Simulation summary

formula  system  theory  Cu–O(hydroxo) bond length [Å]
Cu(OH)2⁻ (aq)  linear complex, total spin 0  B3LYP-D4/C-PCM with no outer waters  1.853